Relaxed structures from a DFT study of a Ga vacancy near the interface of HfO2 on GaN(0001)

They can include metastable forms and reference structures, such as a clean host or a free molecule. Learned potentials proposed many of the starting structures, and made any amorphous part.

A periodic cell (Ga74H4Hf36N75O73, charge +1), relaxed in r2SCAN:
262
Lattice="11.4785 0 0 -0.4415 11.47 0 0.3635 -0.1144 23.3649" pbc="T T T"
N 6.726 0.414 0.072
N 8.955 2.601 0.078
N 5.785 3.375 0.074
N 2.571 3.97 0.112
N 10.981 4.725 0.142
N 4.899 6.376 0.109
N 1.839 7.024 0.118
N 10.254 7.871 0.091
N 1 10.249 0.1
N 0.572 1.586 0.191
N 7.003 8.633 0.201
N 4.171 9.341 0.207
N 8.014 5.636 0.265
N 9.333 10.923 0.319
N 3.676 0.973 0.369
Ga 4.378 4.568 0.7
Ga 0.56 8.424 0.686
Ga 8.819 9.074 0.709
Ga 2.803 10.584 0.744
Ga 8.489 0.844 0.772
Ga 10.737 2.912 0.804
Ga 7.554 3.787 0.77
Ga 1.263 5.266 0.776
Ga 9.839 6.108 0.815
Ga 5.844 10.074 0.831
Ga 5.406 1.624 0.853
Ga 2.251 2.198 0.877
Ga 6.633 6.858 0.933
Ga 3.558 7.6 0.869
Ga -0.335 11.377 0.974
N 8.477 0.761 2.746
N 4.455 4.57 2.705
N 1.356 5.316 2.746
N 0.515 8.387 2.699
N 8.885 9.134 2.717
N 2.729 10.654 2.742
N 5.394 1.54 2.788
N 2.281 2.252 2.842
N 10.687 3.002 2.784
N 7.584 3.813 2.75
N 9.78 6.099 2.776
N 6.668 6.854 2.842
N 3.579 7.613 2.806
N 5.828 9.974 2.793
N -0.367 11.408 2.876
Ga 6.721 0.269 3.416
Ga 3.623 0.967 3.357
Ga 0.522 1.744 3.433
Ga 8.91 2.533 3.399
Ga 5.805 3.333 3.377
Ga 2.702 4.059 3.356
Ga 11.086 4.802 3.4
Ga 8.023 5.588 3.42
Ga 4.892 6.331 3.413
Ga 1.798 7.101 3.385
Ga 10.225 7.893 3.372
Ga 7.134 8.664 3.4
Ga 4.06 9.41 3.388
Ga 0.984 10.13 3.411
Ga 9.313 10.908 3.401
N 3.777 0.814 5.278
N 5.816 3.309 5.342
N 2.759 4.289 5.287
N 6.718 0.232 5.366
N 0.293 1.7 5.352
N 8.899 2.526 5.372
N 11.082 4.824 5.374
N 8.011 5.594 5.377
N 4.918 6.357 5.367
N 1.81 7.114 5.358
N 10.211 7.884 5.351
N 7.13 8.647 5.363
N 4.051 9.389 5.355
N 0.948 10.143 5.375
N 9.32 10.914 5.363
Ga 8.475 0.735 6.018
Ga 5.419 1.528 5.985
Ga 7.582 3.812 5.999
Ga 4.523 4.574 6.009
Ga 1.333 5.354 6.033
Ga 9.769 6.113 6.015
Ga 6.685 6.874 6.009
Ga 3.58 7.614 6
Ga 0.481 8.371 6.023
Ga 8.885 9.139 6.026
Ga 5.809 9.916 5.999
Ga 2.701 10.622 6.014
Ga 11.088 11.383 6.023
Ga 10.635 3.082 6.065
N 5.391 1.494 7.911
N 7.578 3.798 7.948
N 4.492 4.571 7.937
N 5.798 9.908 7.949
N 2.707 10.657 7.946
N 11.525 -0.033 7.961
N 8.467 0.72 7.97
N 10.655 3.053 8.019
N 1.365 5.338 7.983
N 9.77 6.1 7.98
N 6.672 6.873 7.97
N 3.572 7.618 7.962
N 0.477 8.379 7.98
N 8.885 9.15 7.984
N 2.267 2.264 8.133
Ga 3.644 0.963 8.522
Ga 5.805 3.274 8.549
Ga 2.731 4.091 8.549
Ga 6.696 0.206 8.595
Ga 0.472 1.731 8.614
Ga 8.874 2.501 8.6
Ga 7.996 5.594 8.595
Ga 4.906 6.36 8.606
Ga 1.812 7.128 8.623
Ga 7.12 8.659 8.645
Ga 4.046 9.396 8.604
Ga 0.931 10.173 8.586
Ga 11.082 4.851 8.667
Ga 10.186 7.878 8.661
Ga 9.338 10.916 8.658
N 3.633 1.003 10.45
N 6.691 0.2 10.536
N 5.806 3.256 10.465
N 2.757 4.04 10.486
N 7.97 5.584 10.541
N 0.923 10.192 10.512
N 0.545 1.758 10.581
N 8.882 2.479 10.563
N 4.872 6.355 10.567
N 1.789 7.116 10.599
N 10.175 7.876 10.617
N 7.107 8.678 10.596
N 4.023 9.413 10.554
N 9.365 10.93 10.618
N 11.095 4.856 10.668
Ga 2.358 2.263 11.131
Ga 10.657 3.029 11.095
Ga 7.54 3.781 11.069
Ga 4.523 4.53 11.137
Ga 0.455 8.444 11.139
Ga 2.697 10.71 11.09
Ga 8.43 0.666 11.191
Ga 5.39 1.494 11.16
Ga 1.46 5.279 11.156
Ga 6.661 6.893 11.156
Ga 3.559 7.654 11.205
Ga 11.565 -0.031 11.278
Ga 9.688 6.118 11.317
Ga 5.762 9.94 11.285
Ga 8.866 9.154 11.365
O 10.588 2.8 12.939
O 7.507 3.665 12.929
H 8.847 9.241 12.914
O 2.492 11.034 12.864
O 5.349 1.29 12.955
O 2.494 2.388 13.015
O 4.813 4.227 12.953
O 2.074 5.267 12.952
O 6.405 6.898 12.992
O 0.617 8.628 13.006
O 0.32 0.083 13.14
O 8.294 0.608 13.108
O 9.225 6.226 13.085
O 3.384 7.87 13.083
O 5.623 9.929 13.139
Hf 8.808 2.465 13.924
Hf 1.532 7.046 13.899
Hf 0.694 1.938 13.998
Hf 6.464 5.106 14.099
Hf 3.915 0.83 14.17
Hf 5.136 8.041 14.19
Hf 1.227 10.198 14.346
Hf 3.366 4.352 14.356
O 4.713 6.034 14.623
O 11.439 5.978 14.678
Hf 6.882 11.079 14.655
Hf 9.433 6.187 15.024
O 6.822 9 14.97
O 8.93 4.108 15.067
O 1.881 0.811 15.159
O 1.489 3.417 15.201
O 3.085 10.446 15.162
O 10.459 1.848 15.377
O 2.421 5.92 15.432
O 5.561 0.399 15.544
O 7.753 1.699 15.536
O 3.979 2.541 15.453
O 1.453 8.281 15.483
O 7.436 6.337 15.586
O 6.036 4.099 15.781
O -0.148 10.166 15.808
O 8.555 10.719 15.871
O 4.298 8.381 16.117
O 9.701 7.941 16.233
Hf 0.7 4.95 16.332
Hf 10.71 0.179 16.681
Hf 6.009 2.227 16.706
Hf 7.836 8.83 16.652
Hf 9.367 3.14 16.92
O 9.991 5.258 16.858
Hf 4.195 10.393 16.852
Hf 2.522 2.214 17.042
Hf 2.988 7.133 17.007
O 6.246 10.182 17.111
Hf 0.001 8.594 17.187
O 4.657 5.862 17.31
O 2.432 4.35 17.367
Hf 6.684 5.464 17.425
O 0.723 6.597 17.521
O 0.846 1.203 17.553
O 7.537 3.45 17.598
O 11.394 3.604 17.616
O 3.554 0.517 17.703
O 6.894 7.51 17.915
O 2.066 8.911 17.86
O 9.802 1.434 18.051
O 4.431 2.832 18.101
O 10.65 10.209 18.202
O 6.119 0.924 18.351
O 8.211 9.579 18.656
Hf 3.833 4.733 18.797
O 8.428 5.803 18.809
O 4.44 9.833 18.839
Hf 10.407 5.626 18.86
O 3.077 6.728 19.075
O 10.423 7.659 19.121
Hf 6.391 10.572 19.148
Hf 11.531 2.26 19.195
O 2.146 2.709 19.326
O 5.872 4.854 19.251
Hf 4.322 1.15 19.62
O 10.066 3.719 19.63
Hf 7.931 7.593 19.708
Hf 2.862 8.944 19.71
Hf 9.65 10.485 19.951
O 11.402 0.574 20.326
O 2.354 10.741 20.34
O 8.362 0.173 20.422
O 6.453 8.929 20.432
O 5.71 0.056 20.736
O 5.541 2.51 20.693
O 1.354 5.125 20.705
O 1.35 7.91 20.828
O 3.899 4.709 20.956
O 9.042 8.757 21.006
O 10.065 5.902 21.069
O 4.005 7.935 21.123
Hf 6.16 4.413 21.157
O 6.903 6.464 21.172
O 11.175 9.87 21.24
O 2.958 1.492 21.349
O 11.678 2.864 21.292
O 7.933 3.418 21.267
Hf 10.843 7.839 21.292
Hf 2.145 3.353 21.418
Hf 2.632 6.448 21.393
Hf 7.09 1.334 21.483
Hf 1.447 -0.05 21.609
Hf 9.986 3.929 21.66
Hf 5.791 8.026 22.042
H 8.275 5.758 22.638
H 3.987 0.965 22.714
H 9.802 10.81 22.672

A periodic cell (Ga74H4Hf36N75O73, charge +3), relaxed in HSE06:
262
Lattice="11.4785 0 0 -0.4415 11.47 0 0.3635 -0.1144 23.3649" pbc="T T T"
N 6.75 0.407 0.077
N 8.984 2.603 0.142
N 5.788 3.388 0.139
N 2.585 3.971 0.131
N 10.256 7.862 0.11
N 0.993 10.243 0.14
N 0.555 1.577 0.244
N 11.002 4.707 0.21
N 4.902 6.365 0.158
N 1.844 7.006 0.15
N 7.008 8.621 0.218
N 4.184 9.323 0.238
N 8.019 5.631 0.293
N 9.36 10.914 0.361
N 3.684 0.963 0.467
Ga 4.372 4.564 0.734
Ga 0.558 8.403 0.69
Ga 8.828 9.065 0.716
Ga 2.802 10.534 0.697
Ga 8.515 0.838 0.778
Ga 5.457 1.631 0.825
Ga 7.571 3.788 0.785
Ga 1.282 5.25 0.816
Ga 9.846 6.101 0.824
Ga 5.862 10.06 0.827
Ga 2.217 2.226 0.856
Ga 10.752 2.908 0.877
Ga 6.634 6.851 0.949
Ga 3.564 7.58 0.882
Ga -0.318 11.384 1.03
N 0.524 8.37 2.719
N 8.896 9.141 2.739
N 8.496 0.757 2.764
N 5.425 1.522 2.816
N 2.302 2.226 2.842
N 7.595 3.804 2.777
N 4.416 4.535 2.789
N 1.384 5.274 2.821
N 9.782 6.097 2.789
N 3.581 7.595 2.828
N 5.842 9.962 2.799
N 2.743 10.614 2.779
Ga 3.647 0.939 2.94
N 10.728 2.981 2.875
N 6.66 6.843 2.865
N -0.333 11.437 2.956
Ga 6.756 0.242 3.402
Ga 8.929 2.528 3.416
Ga 5.816 3.336 3.368
Ga 11.082 4.81 3.425
Ga 8.027 5.589 3.421
Ga 4.885 6.307 3.426
Ga 1.805 7.077 3.399
Ga 10.226 7.888 3.372
Ga 7.148 8.65 3.406
Ga 4.092 9.375 3.37
Ga 0.984 10.11 3.408
Ga 9.337 10.913 3.415
Ga 0.585 1.762 3.535
Ga 2.682 3.987 3.463
N 5.808 3.307 5.335
N 4.076 9.367 5.346
N 6.741 0.21 5.357
N 8.94 2.53 5.391
N 11.042 4.864 5.387
N 7.995 5.609 5.377
N 4.864 6.264 5.383
N 1.808 7.067 5.377
N 10.199 7.902 5.35
N 7.136 8.643 5.372
N 0.958 10.148 5.37
N 9.408 10.972 5.379
N 2.515 3.783 5.545
N 0.772 1.959 5.569
Ga 0.147 0.014 6.032
Ga 8.542 0.742 6.032
Ga 7.624 3.846 6.002
Ga 4.42 4.477 6.023
Ga 9.741 6.141 6.027
Ga 6.652 6.856 6.013
Ga 3.578 7.544 6.012
Ga 0.455 8.328 6.027
Ga 8.902 9.174 6.03
Ga 5.83 9.896 6.019
Ga 5.73 1.599 6.06
N 2.14 2.392 6.065
Ga 10.677 3.118 6.076
Ga 1.298 5.309 6.056
Ga 2.655 10.305 6.096
N 2.186 2.359 7.592
N 11.522 0.017 7.947
N 5.357 1.512 7.877
N 7.552 3.817 7.937
N 4.449 4.582 7.932
N 5.785 9.923 7.947
N 2.694 10.693 7.915
N 8.44 0.745 7.965
N 10.618 3.096 8.018
N 1.325 5.379 7.992
N 9.737 6.135 7.981
N 6.643 6.889 7.964
N 3.553 7.651 7.957
N 0.463 8.41 7.968
N 8.873 9.185 7.979
Ga 3.548 1.057 8.399
Ga 0.472 1.8 8.543
Ga 2.672 4.101 8.496
Ga 6.683 0.204 8.608
Ga 8.851 2.528 8.605
Ga 5.782 3.321 8.551
Ga 7.971 5.618 8.602
Ga 4.881 6.376 8.606
Ga 1.792 7.155 8.63
Ga 7.114 8.669 8.646
Ga 4.052 9.414 8.627
Ga 0.89 10.199 8.589
Ga 11.045 4.891 8.677
Ga 10.166 7.907 8.664
Ga 9.329 10.949 8.654
N 3.576 1.055 10.324
N 5.787 3.28 10.443
N 2.723 4.046 10.42
N 6.666 0.22 10.52
N 0.547 1.794 10.495
N 7.948 5.602 10.537
N 4.003 9.446 10.549
N 0.908 10.216 10.491
N 8.859 2.501 10.553
N 4.846 6.376 10.553
N 1.774 7.141 10.585
N 10.163 7.903 10.607
N 7.089 8.697 10.586
N 9.352 10.963 10.599
N 11.073 4.879 10.658
Ga 2.679 10.763 11.049
Ga 5.34 1.514 11.096
Ga 2.331 2.292 11.108
Ga 10.647 3.044 11.064
Ga 7.52 3.801 11.074
Ga 4.486 4.548 11.107
Ga 1.441 5.298 11.127
Ga 0.444 8.467 11.136
Ga 11.557 0.013 11.244
Ga 8.409 0.69 11.183
Ga 6.639 6.911 11.153
Ga 3.537 7.678 11.206
Ga 9.672 6.143 11.311
Ga 8.854 9.182 11.349
Ga 5.748 9.96 11.289
O 2.489 11.072 12.821
O 5.29 1.31 12.878
O 10.584 2.77 12.897
O 7.497 3.681 12.929
O 4.778 4.247 12.915
O 2.049 5.293 12.919
H 8.835 9.279 12.899
O 2.454 2.432 12.978
O 6.388 6.905 12.982
O 0.627 8.638 12.991
O 0.33 0.112 13.097
O 8.274 0.619 13.087
O 9.246 6.253 13.074
O 3.38 7.879 13.073
O 5.626 9.938 13.134
Hf 8.807 2.472 13.906
Hf 1.524 7.056 13.904
Hf 0.683 1.951 13.993
Hf 6.422 5.111 14.087
Hf 3.921 0.839 14.15
Hf 5.13 8.051 14.184
Hf 3.328 4.357 14.316
Hf 1.235 10.223 14.312
O 4.691 6.034 14.61
Hf 6.893 11.079 14.644
O 11.442 5.993 14.694
O 8.998 4.097 15.047
Hf 9.433 6.189 15.011
O 6.822 9.005 14.969
O 1.899 0.822 15.12
O 3.097 10.454 15.123
O 1.475 3.428 15.206
O 10.464 1.843 15.362
O 3.97 2.555 15.413
O 2.413 5.916 15.433
O 5.57 0.406 15.517
O 7.762 1.699 15.512
O 1.449 8.305 15.471
O 7.434 6.297 15.552
O 6.039 4.091 15.775
O -0.134 10.192 15.783
O 8.558 10.73 15.872
O 4.288 8.384 16.103
O 9.701 7.951 16.214
Hf 0.697 4.968 16.349
Hf 7.851 8.855 16.646
Hf 10.719 0.184 16.68
Hf 6.03 2.227 16.696
Hf 4.191 10.393 16.832
Hf 9.383 3.145 16.895
O 9.972 5.274 16.864
Hf 2.553 2.218 17.009
Hf 2.99 7.134 17.009
Hf 0.015 8.6 17.134
O 6.239 10.18 17.11
O 4.66 5.864 17.316
O 2.414 4.33 17.395
Hf 6.694 5.452 17.404
O 0.853 1.253 17.529
O 0.742 6.624 17.503
O 7.554 3.439 17.572
O 3.557 0.517 17.68
O 11.365 3.668 17.686
O 6.944 7.485 17.882
O 2.072 8.905 17.857
O 9.832 1.451 18.043
O 4.443 2.833 18.07
O 10.647 10.193 18.182
O 6.1 0.915 18.355
O 8.204 9.564 18.658
Hf 3.845 4.735 18.79
O 4.423 9.831 18.826
Hf 10.369 5.569 18.886
O 8.405 5.749 18.856
O 3.086 6.728 19.086
Hf 6.372 10.551 19.142
Hf 11.545 2.251 19.196
O 5.884 4.827 19.232
O 10.368 7.601 19.157
O 2.23 2.635 19.368
Hf 4.317 1.155 19.596
O 10.07 3.673 19.696
Hf 7.942 7.58 19.689
Hf 2.854 8.941 19.709
Hf 9.648 10.46 19.942
O 11.392 0.559 20.315
O 2.318 10.736 20.331
O 8.361 0.147 20.401
O 6.447 8.897 20.417
O 5.707 0.044 20.725
O 5.545 2.496 20.697
O 1.395 5.091 20.717
O 1.343 7.891 20.841
O 3.934 4.712 20.959
O 9.033 8.743 21.011
Hf 6.184 4.393 21.123
O 10.103 5.854 21.118
O 6.898 6.447 21.184
O 3.997 7.943 21.152
O 0.258 2.835 21.311
O 7.941 3.368 21.317
Hf 10.829 7.818 21.286
O 11.16 9.858 21.256
Hf 7.098 1.305 21.446
Hf 2.201 3.332 21.396
Hf 2.634 6.442 21.393
O 2.981 1.442 21.454
Hf 1.426 -0.051 21.601
Hf 10.028 3.888 21.7
Hf 5.802 7.998 22.028
H 8.283 5.742 22.665
H 9.863 10.79 22.72
H 3.942 0.977 22.806

A periodic cell (Ga74H4Hf36N75O73, charge +3), relaxed in HSE06:
262
Lattice="11.4785 0 0 -0.4415 11.47 0 0.3635 -0.1144 23.3649" pbc="T T T"
N 6.682 0.456 0.102
N 2.545 4.017 0.13
N 10.221 7.884 0.081
N 0.964 10.269 0.131
N 8.888 2.651 0.151
N 5.708 3.431 0.161
N 10.945 4.773 0.202
N 4.845 6.431 0.195
N 1.812 7.036 0.185
N 6.963 8.666 0.23
N 7.965 5.672 0.304
N 4.12 9.381 0.264
N 9.265 10.942 0.315
N 3.679 0.98 0.399
Ga 0.514 8.423 0.698
Ga 8.791 9.079 0.697
Ga 8.446 0.879 0.802
Ga 2.227 2.209 0.768
Ga 7.477 3.835 0.804
Ga 4.316 4.617 0.776
Ga 1.238 5.269 0.834
Ga 9.794 6.153 0.832
Ga 2.761 10.63 0.817
N 0.391 1.713 0.857
Ga 5.369 1.67 0.917
Ga 3.516 7.646 0.939
Ga 5.805 10.113 0.865
Ga 10.57 3.074 0.956
Ga 6.591 6.888 0.976
Ga -0.419 11.336 0.966
N 0.498 8.386 2.725
N 8.84 9.149 2.721
N 8.425 0.791 2.778
N 2.274 2.285 2.825
N 7.529 3.853 2.787
N 4.377 4.602 2.806
N 1.348 5.301 2.837
N 9.747 6.14 2.804
N 5.791 10.008 2.821
N 2.694 10.733 2.839
N 5.326 1.572 2.873
Ga 0.46 1.748 2.853
N 6.625 6.878 2.882
N 3.546 7.665 2.869
N 11.047 11.347 2.938
N 10.58 3.091 2.964
Ga 6.664 0.301 3.445
Ga 8.824 2.563 3.441
Ga 5.759 3.378 3.41
Ga 11.053 4.867 3.448
Ga 7.993 5.624 3.438
Ga 1.781 7.099 3.413
Ga 10.195 7.93 3.372
Ga 7.091 8.688 3.405
Ga 4.024 9.464 3.426
Ga 0.957 10.13 3.42
Ga 9.246 10.917 3.397
Ga 3.536 1.065 3.469
Ga 2.654 4.002 3.465
Ga 4.848 6.365 3.453
N 6.638 0.285 5.391
N 8.859 2.531 5.407
N 5.823 3.357 5.364
N 11.092 4.867 5.412
N 8.013 5.632 5.398
N 4.864 6.361 5.403
N 1.825 7.032 5.387
N 10.209 7.934 5.36
N 7.08 8.672 5.371
N 3.987 9.5 5.389
N 0.955 10.139 5.386
N 9.254 10.944 5.366
N 3.433 1.311 5.543
N 2.721 3.75 5.55
Ga 8.404 0.753 6.049
Ga 5.362 1.606 6.009
Ga 7.54 3.868 6.021
Ga 4.493 4.564 6.031
Ga 9.755 6.188 6.037
Ga 6.646 6.89 6.019
Ga 3.565 7.671 6.013
Ga 0.512 8.308 6.031
Ga 8.824 9.13 6.035
Ga 5.77 9.957 6.014
Ga 2.663 10.779 6.033
N 2.42 2.338 6.058
Ga 10.399 3.3 6.125
Ga 1.389 5.247 6.064
Ga 10.979 11.091 6.06
N 2.389 2.322 7.588
N 11.555 0.002 7.894
N 5.437 1.532 7.923
N 4.543 4.612 7.948
N 2.725 10.711 7.947
N 8.483 0.739 7.976
N 10.693 3.068 7.972
N 7.629 3.829 7.954
N 1.403 5.34 7.992
N 9.797 6.127 7.985
N 6.697 6.905 7.971
N 3.588 7.659 7.962
N 0.5 8.394 7.972
N 8.909 9.181 7.98
N 5.813 9.935 7.951
Ga 3.669 1.032 8.465
Ga 0.598 1.782 8.452
Ga 5.851 3.311 8.546
Ga 2.786 4.082 8.489
Ga 6.709 0.225 8.598
Ga 8.893 2.506 8.61
Ga 8.019 5.628 8.601
Ga 4.928 6.402 8.601
Ga 1.843 7.14 8.618
Ga 7.135 8.69 8.647
Ga 4.061 9.433 8.6
Ga 0.97 10.183 8.572
Ga 11.12 4.891 8.67
Ga 10.208 7.907 8.666
Ga 9.35 10.949 8.659
N 3.644 1.04 10.377
N 0.613 1.776 10.427
N 5.853 3.282 10.444
N 2.788 4.032 10.413
N 6.722 0.215 10.523
N 8.924 2.491 10.548
N 8.001 5.605 10.535
N 4.897 6.384 10.549
N 4.049 9.438 10.542
N 0.948 10.198 10.479
N 11.129 4.861 10.642
N 1.818 7.125 10.576
N 10.207 7.892 10.608
N 7.138 8.705 10.586
N 9.407 10.955 10.594
Ga 10.719 3.02 11.032
Ga 2.724 10.744 11.036
Ga 5.41 1.519 11.094
Ga 2.387 2.281 11.092
Ga 7.581 3.799 11.055
Ga 4.552 4.551 11.079
Ga 1.504 5.282 11.109
Ga 6.688 6.919 11.133
Ga 0.491 8.449 11.131
Ga 11.614 0 11.221
Ga 8.458 0.674 11.176
Ga 3.581 7.676 11.19
Ga 9.721 6.131 11.305
Ga 8.901 9.174 11.348
Ga 5.788 9.962 11.279
O 2.508 11.037 12.812
O 5.364 1.31 12.876
O 10.654 2.741 12.871
O 7.565 3.664 12.909
O 4.856 4.254 12.887
O 2.108 5.253 12.904
H 8.89 9.279 12.899
O 2.496 2.395 12.966
O 6.448 6.921 12.964
O 0.667 8.588 12.991
O 0.373 0.081 13.087
O 8.337 0.594 13.084
O 9.284 6.227 13.071
O 3.412 7.858 13.061
O 5.67 9.941 13.132
Hf 8.87 2.451 13.869
Hf 1.568 7.002 13.908
Hf 0.729 1.91 13.973
Hf 6.497 5.128 14.031
Hf 3.976 0.795 14.091
Hf 5.158 8.039 14.16
Hf 3.405 4.332 14.277
Hf 1.284 10.16 14.311
O 4.754 6.034 14.582
Hf 6.957 11.034 14.636
O 0.013 5.936 14.691
O 6.88 8.967 14.941
O 9.049 4.075 15.021
Hf 9.488 6.174 15.008
O 1.943 0.797 15.145
O 3.154 10.411 15.078
O 1.525 3.371 15.209
O 4.031 2.522 15.326
O 10.532 1.811 15.362
O 2.473 5.819 15.431
O 1.521 8.265 15.448
O 5.629 0.381 15.46
O 7.856 1.691 15.503
O 7.486 6.283 15.567
O 6.078 4.074 15.682
O -0.047 10.159 15.822
O 8.63 10.674 15.869
O 4.34 8.349 16.085
O 9.74 7.915 16.228
Hf 0.732 4.895 16.365
Hf 6.06 2.222 16.573
Hf 7.861 8.769 16.638
Hf 10.752 0.121 16.655
O 10.023 5.243 16.835
Hf 4.256 10.348 16.77
Hf 2.58 2.145 16.876
Hf 9.364 3.131 16.857
Hf 3.029 7.08 16.992
O 6.302 10.19 17.05
Hf 0.07 8.524 17.185
O 4.608 5.722 17.274
Hf 6.628 5.417 17.368
O 0.907 6.583 17.387
O 7.554 3.453 17.52
O 2.36 4.145 17.482
O 3.614 0.493 17.579
O 0.88 1.306 17.622
O 11.331 3.697 17.814
O 2.101 8.883 17.849
O 4.555 2.835 17.91
O 6.809 7.466 17.851
O 9.795 1.395 18.022
O 10.628 10.151 18.186
O 6.179 0.925 18.284
O 8.17 9.482 18.646
Hf 3.827 4.633 18.846
O 8.387 5.813 18.79
O 4.487 9.788 18.754
Hf 10.317 5.489 18.891
O 3.133 6.696 19.065
O 10.727 7.5 19.085
Hf 6.394 10.545 19.113
Hf 11.319 2.16 19.205
O 5.876 4.803 19.253
Hf 4.451 1.224 19.408
O 2.804 2.658 19.647
O 9.853 3.589 19.676
Hf 7.718 7.526 19.711
Hf 2.93 8.907 19.67
Hf 9.606 10.367 19.933
O 11.386 0.464 20.316
O 2.473 10.794 20.255
O 8.363 0.103 20.424
O 6.4 8.94 20.474
O 5.718 0.059 20.646
O 5.477 2.482 20.749
O 1.373 5.157 20.803
O 1.421 7.985 20.885
O 9.04 8.535 20.851
O 3.949 4.781 21.023
O 10.043 5.796 21.064
O 4.01 7.948 21.141
O 11.648 2.894 21.208
Hf 6.108 4.39 21.181
O 6.793 6.446 21.225
Hf 10.877 7.712 21.208
O 7.859 3.333 21.34
O 11.03 9.75 21.278
Hf 2.171 3.363 21.434
Hf 7.065 1.285 21.474
Hf 2.663 6.466 21.47
Hf 1.029 11.17 21.479
Hf 9.935 3.86 21.688
O 2.29 1.424 21.965
Hf 5.747 8.051 22.118
H 4.031 0.894 22.748
H 8.233 5.785 22.677
H 9.728 10.847 22.669
